{"compound": "Tl2HSI", "space_group": "P4mm", "method": "HSE06", "min. optical phonon freq. at Γ (imag. as negative) [1/cm]": 19.20}
{"compound": "RaCd₂As₂", "space_group": "P-3m1", "method": "HSE06", "min. optical phonon freq. at Γ (imag. as negative) [1/cm]": 57.32}